Simulation summary

According to RPA@PBEsol, Fe5Co in P-62m (remark: doubtful: it includes the strain energy of another functional's geometry) has an energy of mixing from Co and Fe in the P63/mmc structure of 60.12 meV/atom.